r2SCAN+rVV10 run on freestanding (001)-oriented monoclinic HfO2 (P21/c) thin film with a thickness of 6 cation layers, both in-plane lattice parameters strained by +3%, bare faces (remark: not checked against measurements) finished: average metal–oxygen bond distance for surface O bonded to 2 cations = 2.04 Å, mean Bader charge qB of μ_2-O at the surface = -1.29 e, average metal–oxygen bond distance for surface O bonded to 3 cations = 2.09 Å, mean Bader charge qB of μ_3-O at the surface = -1.31 e
r2SCAN+rVV10 run on freestanding (-111)-oriented monoclinic Hf0.5Zr0.5O2 (P21/c) thin film with a thickness of 5 cation layers, clean slab, biaxial strain ε = -3%, Hf planes alternating with Zr planes (remark: not checked against measurements) finished: mean bond length of oxygen with 2 cation neighbours on the face of higher vacuum level E_vac = 1.96 Å, mean Bader charge qB of oxygen with 2 cation neighbours at the face where the vacuum level is higher = -1.21 e, mean bond length of oxygen with 3 cation neighbours on the face of higher vacuum level E_vac = 2.11 Å, mean Bader charge qB of oxygen with 3 cation neighbours at the face where the vacuum level is higher = -1.32 e, mean bond length of oxygen with 4 cation neighbours on the face of higher vacuum level E_vac = 2.16 Å, mean Bader charge qB of oxygen with 4 cation neighbours at the face where the vacuum level is higher = -1.35 e